DFT results

thermal Ru ALD on Ru(10-15) using Ru(C₆H₆)(chd) followed by H₂O (doses: 10 Pa for 2 s then 100 Pa for 10 s, with 5 s purges, chd: 1,3-cyclohexadiene) was studied in a mean-field microkinetic model on rev-vdW-DF2 (worse than guessing on published processes) (remark: this model missed its lab check; every site acts as a step edge in the model; the precursor already loosens a ligand as it lands; the model has no sink for the precursor's carbon, so any that stays limits growth; no growth of Ru, with solid RuO2 favoured; that may be false, as this functional puts deposition too far uphill), where its net Ru loading per cycle at T = 200 °C equals 0.00 atoms/nm².